Calculated properties

According to r²SCAN with HSE06 band edges, hydrogen at the fluorine position in trigonal FOY (remark: the host's gap may be too narrow) has an E(2+/0) - E_VBM of 3.04 eV and an E_CBM - E(2+/0) of 3.60 eV.
At the r²SCAN+rVV10 level, Ir substitutional at the Pt site of freestanding single-layer 1T-PtS2 (remark: such values missed their lab check) shows an E(1+/0) - E_VBM of -0.15 eV, a donor ionization energy (1+/0) of 2.21 eV, a defect level ε(+1/0) with respect to the vacuum level of -6.83 eV, an acceptor ionization energy (0/1−) of 0.93 eV, an E_CBM - E(0/1−) of 1.13 eV and a defect level ε(0/-1) with respect to the vacuum level of -5.75 eV.
At the HSE06 hybrid DFT level, the arsenic–vacancy pair in diamond cubic Si [No. 227] (ground-state configuration in each charge state) shows an E(1+/0) - E_VBM of 0.20 eV, a dε(+1/0)/dP, referenced to the VBM of -22 meV/GPa and a pressure dependence of the (+1/0) level depth below E_C, d(E_C − E_T)/dP of 5 meV/GPa.
According to DD-RSH-CAM, iron in an interstitial position in monoclinic Ga2O3 (remark: a lower state may be missing; less sure for a partly filled d or f shell; the host's gap may be too wide; this method missed its lab check) has an E(3+/2+) - E_VBM of 3.57 eV, an E_CBM - E(3+/2+) of 2.18 eV, an E(2+/1+) - E_VBM of 5.34 eV and an E_CBM - E(2+/1+) of 0.40 eV.
At the DD-r²SCAN level, Al on C's site in C [Fd-3m] (net spin 2 μB at charge +1 and 1 μB at charge 0) shows an E(1+/0) - E_VBM of 0.17 eV and a donor ionization energy (1+/0) of 5.41 eV.
According to G0W0 from r²SCAN + r²SCAN relaxation energies, molybdenum at the strontium position in cubic O3SrTi [No. 221] (remark: less sure for a partly filled d or f shell; a charge may not be stable; the host's gap is unsure; not converged with the cell's size; not checked against measurements) has an E(4+/3+) - E_VBM of 1.95 eV.
At the HSE06 hybrid DFT level, lithium at the zinc position in GaInO4Zn [No. 10] (cation-ordered structure, total magnetic moment 2 μB for q = +1 and 1 μB for q = 0) shows an E(1+/0) - E_VBM of 0.22 eV and a donor ionization energy (1+/0) of 2.80 eV.
According to r²SCAN+rVV10, interstitial W inside the layer in free-standing monolayer WS2 (2H) under 4% biaxial tension (remark: such values missed their lab check) has an E(1+/0) - E_VBM of -0.12 eV, a donor ionization energy (1+/0) of 1.14 eV and a defect level ε(+1/0) with respect to the vacuum level of -5.81 eV.